Task: estimate the ωB97X-D3(BJ) result for gaseous Sc(NH2)(OiPr)2 (name: amidodiisopropoxoscandium).
Answer: interatomic distance d(Sc-N) 2.003 Å, distance from central Sc to ligand O 1.877 Å, N–Sc–O valence angle 119 deg and θ_O-Sc-O 122 deg

Task: estimate the ωB97X-D3(BJ) result for the reactant complex of the gas-phase protolysis Sc(Me-amd)3 + H2O2 → Sc(Me-amd)2(OOH) + HMe-amd (singlet; HMe-amd: N,N'-dimethylacetamidine, Me-amd: N,N'-dimethylacetamidinate).
Answer: r(Sc–N) of the scissile bond 2.20 Å, Sc–N Mayer BO (bond cleaved in the reaction) 0.89, r(H–O) of the scissile bond 1.01 Å, H–O Mayer BO (bond cleaved in the reaction) 0.89, distance between the Sc and O atoms that become bonded in the reaction 2.35 Å and bond order (Mayer) of the Sc–O bond formed on going from reactants to products 0.41

Task: estimate the B3LYP-D4/C-PCM result for the intermediate in the aqueous cleavage of the Sc-N bond of ScF2(H2O)-NHSc(OH)2(H2O) (a cluster model of ScN) by H3PO4 (3 further explicit waters, etchant at 1 mol/L, a path on which the metal first binds the new group; at this point: with the bond whole and a new group other than water on the metal).
Answer: scandium–nitrogen separation along the bond to the leaving group 2.195 Å

Q: What does ωB97X-D3(BJ) give for the product complex of the gas-phase protolysis Sc(Me-amd)Cp2 + CH3OH → Sc(CH3O)Cp2 + HMe-amd (singlet; HMe-amd: N,N'-dimethylacetamidine, Me-amd: N,N'-dimethylacetamidinate)?
A: The r(Sc–N) of the scissile bond is 2.30 Å, the Sc–N Mayer BO (bond cleaved in the reaction) is 0.45, the r(H–O) of the scissile bond is 1.70 Å, the H–O Mayer BO (bond cleaved in the reaction) is 0.12, the distance between the Sc and O atoms that become bonded in the reaction is 1.97 Å and the bond order (Mayer) of the Sc–O bond formed on going from reactants to products is 0.68.